gaseous RhH(PH2)Cl3; PBE0-D3(BJ)//ωB97X-D3(BJ) (remark: a ground state's spin is unsure; a species has a lower, rearranged form); singlet–triplet splitting E(T) − E(S): -8.0 kJ mol⁻¹